DFT results

AlHf4N2Zn (space group P-6m2, No. 187) by r2SCAN -> density of states within about 0.2 eV of the Fermi level 0.286 states/eV per atom
CdInAlSe4 (space group I-4), S substituting for Se, 1 in 20 by PET-OMat-S (machine-learned potential) -> substitution energy -0.15 eV